Q: What does DFT (r2SCAN) give for TlAc2PuO8 (space group P2/m, no. 10)?
A: The formation energy from the elements is -2.61 eV/atom.

Task: estimate the DFT (r2SCAN) result for Nb3NiN (space group Cmcm, no. 63).
Answer: formation energy from the elements -0.67 eV/atom

Task: estimate the DFT (r2SCAN) result for Y4MgFe (space group C2/m, no. 12).
Answer: formation energy from the elements 0.06 eV/atom

Q: What does r2SCAN+U give for NaCuNiF6 (space group P-31c, no. 163)?
A: The formation energy from the elements is -2.22 eV/atom.

Task: estimate the r2SCAN+rVV10 result for Rb3LaEr2Te6 (space group C2/m).
Answer: formation energy from the elements -1.66 eV/atom

Task: estimate the DFT (r2SCAN) result for YbP2N4 (space group Cc, no. 9).
Answer: formation energy from the elements -0.93 eV/atom

Q: What does DFT (r2SCAN) give for RbLiAc2O4 (space group Cmcm, no. 63)?
A: The formation energy from the elements is -2.84 eV/atom.

Task: estimate the r2SCAN+rVV10 result for Rb3As2Br9 (space group P-3m1, no. 164).
Answer: formation energy from the elements -1.18 eV/atom